Simulation summary

At the RPBE level, sulfur diffusion along the Σ5 (310)[001] symmetric tilt grain boundary in fcc copper (remark: the same calculation in r2SCAN missed its lab check) shows an E_m of the substitutional S–Cu vacancy pair along [001] of 0.49 eV, an E_m of the substitutional S–Cu vacancy pair along [13̄0] of 0.60 eV, a sulfur interstitial or interstitialcy migration barrier in the [001] direction of 0.31 eV and a sulfur interstitial or interstitialcy migration barrier in the [13̄0] direction of 0.89 eV.